At the PBEsol on HSE06 geometries level, the indium–fluorine complex (In_Ga–F_N) in wurtzite gallium nitride (charge +1, spin 1/2, about Cs symmetry, nucleus: Ga with 4 N at 1.93 to 1.99 Å, 5.23 Å from the atom with the most spin) (remark: this charge is never the stable one; the isotropic part lacks core polarization) shows a Fermi contact term for ⁶⁹Ga of 30.8 MHz and an anisotropic part (A∥ − a_iso)/2 of the ⁶⁹Ga hyperfine interaction of 1.66 MHz. According to hybrid DFT (HSE06), the nitrogen–chlorine complex (N_O–Cl_O) in monoclinic gallium(III) oxide (charge +1, spin 1/2, on the O site with 3 Ga at a mean 1.91 Å and the O site with 3 Ga at a mean 1.87 Å, about C1 symmetry, nucleus: Ga with 4 O at 1.82 to 1.88 Å, 3.4 Å from the atom with the most spin) (remark: the isotropic part lacks core polarization) has a Fermi contact term for ⁶⁹Ga of -6.92 MHz and an anisotropic part (A∥ − a_iso)/2 of the ⁶⁹Ga hyperfine interaction of 0.39 MHz.